Crystal	Case	Method	Remark	E_opt(+2 → +1) above E_V of 4H-SiC [eV]	Relaxation energy after the vertical transition from charge +2 to +1 [eV]	E_opt(+1 → +2) above E_V of 4H-SiC [eV]	Relaxation energy after the vertical transition from charge +1 to +2 [eV]	Mass-weighted structural difference between the equilibrium geometries in charge states +2 and +1 [amu^½ Å]
Si vacancy (V_Si) near the interface of SiO2 with the polar basal faces of 4H-SiC	interface 1: SiO2 on the (0001) Si-polar face of 4H-SiC, site 5.8 Å into the 4H-SiC, 4 C neighbours	HSE06	one site in one model; the defect moves or rebonds away from this site; this method missed its lab check	1.70	0.35	0.99	0.36	0.8